First-principles data

Crystal, Symmetry, System, Functional, Remark, Result
"NH/TiN(111) (1 ML, bulk-continuation N sites)", -, "O atom (in ClMoO2; bonded to Mo; accepting 2 H bonds from N; one of 2 alike) of the adsorbed product of the step N-H* + MoO2Cl2 → N-MoO2Cl* + HCl, adsorbate coverage of 1.08 per nm²", RPBE ΔSCF on r²SCAN+rVV10 geometries, not checked against measurements; an idealized termination; the product may have lower forms, "BE(O 1s) + Φ(adsorbate-free surface) − BE(O 1s, O bonded to Mo in MoO₂Cl₂ gas) -5.68 eV"
Y₂AlGe₃, Pnma, "relaxed using the r2SCAN functional, b the shortest axis and c the longest", r²SCAN + Boltzmann transport with a constant mean free path, "this method missed its lab check; a component's sign depends on the scattering that is assumed; the bands' parts of the mean Hall coefficient nearly cancel, so unequal scattering could change even its sign; so anisotropic that a polycrystal's value can lie far from the mean", "ordinary Hall effect (OHE) coefficient in a weak a-axis magnetic field at 295 K (negative for electrons) -7.39 ×10⁻¹⁰ m³/C; ordinary Hall coefficient R_0 at 295 K in a weak field parallel to b (negative for electron-like carriers) -0.081 ×10⁻¹⁰ m³/C; ordinary Hall coefficient R_0 in the low-field limit (T = 295 K, H ∥ c, negative for electrons) 6.46 ×10⁻¹⁰ m³/C; ordinary R_H at 295 K (low-field limit, directional average, negative if electron-like) -0.340 ×10⁻¹⁰ m³/C"
amorphous SiO2 with 4.1 OH per nm², -, "full inhibitor layer of butanethiol (bound by BuSH + OH* → C4H9S* + H2O), 1.45 nm² cell, 3.4 molecules per nm²", r²SCAN+rVV10, one patch of a glass that a learned potential made; the full layer is unfavourable at 200 °C and 100 Pa; the slab has a lower form; this layer may not form, "mean S-Si bond length to the surface 2.11 angstrom; Bader charge of the largest adsorbed moiety of a molecule, averaged over the molecules -0.69 e; change in the surface-normal dipole moment per cell compared with the uninhibited surface, positive if its positive end is on the vacuum side 0.63 e Å"
"HfCp2Me2 adsorbed on hydroxylated monoclinic HfO2(-111), with 2.3 terminal OH and 2.3 bridging OH per nm²", -, "intact molecule, surface coverage 0.76 nm^-2", r²SCAN+rVV10, -, "q_ads (Bader, net) 0.09 e; vacuum level shift upon adsorption -0.91 eV"